Calculations on NiPt2 in I4/mmm, no. 139 with HSE06 hybrid DFT yield a lowest optical phonon at the zone centre (negative if imaginary) of -91.99 cm⁻¹.
Calculations on TiMoReS6 in Cm, no. 8 with rVV10 yield a lowest optical phonon at the zone centre (negative if imaginary) of 107.3 cm⁻¹.
Calculations on NiCuSb2 in P-3m1, no. 164 (-1% equibiaxial strain in (11-20)) with r2SCAN meta-GGA yield a lowest optical phonon at the zone centre (negative if imaginary) of 111.1 cm⁻¹.
With PET-OMAD-S (machine-learned potential), we obtain for HgZnSeTe in Cc, no. 9 a lowest optical phonon at the zone centre (negative if imaginary) of 26.84 cm⁻¹.
With r2SCAN meta-GGA, we obtain for Sc7InN8 in I4/mmm, no. 139 a lowest optical phonon at the zone centre (negative if imaginary) of 143.1 cm⁻¹, a mean lattice thermal conductivity at 300 K of 18.43 W/(m K), a lattice thermal conductivity across the c axis at 300 K of 19.78 W/(m K), a lattice thermal conductivity along the c axis at 300 K of 15.74 W/(m K) and a mean lattice thermal conductivity at 300 K with a single isotope of each element of 18.45 W/(m K).
With BEEF-vdW, we obtain for ZnLaLuSiO6 in R3, no. 146 a lowest optical phonon at the zone centre (negative if imaginary) of 121.1 cm⁻¹.
Calculations on ReSeTe in Pm with rVV10 yield a lowest optical phonon at the zone centre (negative if imaginary) of 90.58 cm⁻¹.
With r2SCAN meta-GGA, we obtain for ZrAl2 in P6/mmm (-4.5% uniaxial strain along [1-100]) a lowest optical phonon at the zone centre (negative if imaginary) of 148.4 cm⁻¹.
With HSE06 hybrid DFT, we obtain for CuGeNO in Pmmn a lowest optical phonon at the zone centre (negative if imaginary) of 64.55 cm⁻¹.
Calculations on B2 RhAl in Pm-3m (-3% biaxial strain in the (110) plane, other dimensions held) with r2SCAN meta-GGA yield a lowest optical phonon at the zone centre (negative if imaginary) of 305.7 cm⁻¹.
Calculations on BeZn2Te3 in Imm2, no. 44 with DFT (PBEsol) yield a lowest optical phonon at the zone centre (negative if imaginary) of 52.86 cm⁻¹, a mean electronic relative permittivity of 8.500 and a long-wavelength refractive index (mean over directions) of 2.915.
With r2SCAN meta-GGA, we obtain for HfTiHg in P4/nmm, no. 129 a lowest optical phonon at the zone centre (negative if imaginary) of 61.43 cm⁻¹.
Calculations on HfSi2GeO8 in Cmm2, no. 35 (pressure: 1.5 GPa) with r2SCAN meta-GGA yield a lowest optical phonon at the zone centre (negative if imaginary) of 63.05 cm⁻¹, a mean electronic relative permittivity of 3.866 and a long-wavelength refractive index (mean over directions) of 1.966.
Calculations on FeIn in P4/mmm, no. 123 with AM05 yield a lowest optical phonon at the zone centre (negative if imaginary) of 211.4 cm⁻¹.
Calculations on HgGa2PbCl4 in C2/m, no. 12 with DFT (PBEsol) yield a lowest optical phonon at the zone centre (negative if imaginary) of -26.24 cm⁻¹.
Calculations on GeSiO4 in Cmmm, no. 65 (pressure: 9 GPa) with r2SCAN meta-GGA yield a lowest optical phonon at the zone centre (negative if imaginary) of 183.3 cm⁻¹, a mean lattice thermal conductivity at 300 K of 69.42 W/(m K) and a mean lattice thermal conductivity at 300 K with a single isotope of each element of 73.78 W/(m K).